First-principles data

Task: estimate the r²SCAN result for BiPt3O8 (P63mc) (remark: without LO-TO splitting).
Answer: top zone-centre optical mode 605 1/cm

Task: estimate the r²SCAN result for CuRhSnS4 (Imma) (remark: without LO-TO splitting).
Answer: top zone-centre optical mode 386 1/cm

Q: What does r2SCAN+rVV10 give for Mg4MnTe5 (I-4) (remark: without LO-TO splitting)?
A: The top zone-centre optical mode is 265 1/cm.

Task: estimate the r2SCAN+U result for Ti2WO6 (C2/m, No. 12) (remark: without LO-TO splitting).
Answer: top zone-centre optical mode 721 1/cm

Task: estimate the r²SCAN result for CaBi2F11 (Ibam) (remark: has imaginary modes; without LO-TO splitting).
Answer: top zone-centre optical mode 536 1/cm

Q: What does r²SCAN give for Ag2PdCr2S6 (C2/m, No. 12) (remark: without LO-TO splitting)?
A: The top zone-centre optical mode is 392 1/cm.

Task: estimate the r²SCAN result for TmMoO4F (P21/c, No. 14) (remark: without LO-TO splitting).
Answer: top zone-centre optical mode 997 1/cm

Q: What does r²SCAN give for SrRuN3 (P2/m, No. 10) (remark: without LO-TO splitting)?
A: The top zone-centre optical mode is 1644 1/cm.